DFT-r2SCAN run on tetragonal thorium iridium phosphide (ThIr3P) in I4mm finished: magnetization M = 0.00 μB per atom
r2SCAN+D4 run on rhombohedral bismuth aluminum telluride (BiAlTe) in R-3m finished: magnetization M = 0.00 μB per atom
DFT-r2SCAN run on rhombohedral rhenium nitride (Re3N) in R3m finished: magnetization M = 0.00 μB per atom
r2SCAN+rVV10 run on trigonal strontium calcium iodide (SrCa2I6) in P-31m finished: magnetization M = 0.00 μB per atom
DFT-r2SCAN run on hexagonal erbium copper silicide (ErCuSi) in P63/mmc (remark: 4f moments left out) finished: magnetization M = 0.00 μB per atom
DFT-r2SCAN run on cubic titanium indium hydride (Ti3InH) in Pm-3m (remark: the magnetic order is undecided) finished: magnetization M = 0.01 μB per atom
DFT-r2SCAN run on L12 Pt3In in Pm-3m finished: magnetization M = 0.00 μB per atom
DFT-r2SCAN run on ThRhPd2 in Cmcm finished: magnetization M = 0.00 μB per atom
DFT-r2SCAN run on rhombohedral BaPbBiTaO6 in R3 finished: magnetization M = 0.00 μB per atom
DFT-r2SCAN run on hexagonal cesium niobium tin iodide (Cs2Nb3Sn5I) in P-6m2 (remark: the magnetic order is undecided) finished: magnetization M = 0.05 μB per atom
r2SCANh run on rhombohedral lanthanum gallium hydride (LaGaH6) in R-3 finished: magnetization M = 0.00 μB per atom
DFT-r2SCAN run on cubic sodium hafnium ruthenium hydride (NaHfRuH6) in F-43m finished: magnetization M = 0.00 μB per atom
DFT-r2SCAN run on tetragonal InAsO4 in I-4 finished: magnetization M = 0.00 μB per atom
r2SCAN+rVV10 run on monoclinic sodium niobium nitride (NaNbN2) in Cm finished: magnetization M = 0.00 μB per atom
DFT-r2SCAN run on LaPd3Al2 in P6/mmm finished: magnetization M = 0.00 μB per atom
DFT-r2SCAN run on tetragonal Ti-V-Fe-Al compound Ti2VFe4Al in P4/mmm finished: magnetization M = 0.00 μB per atom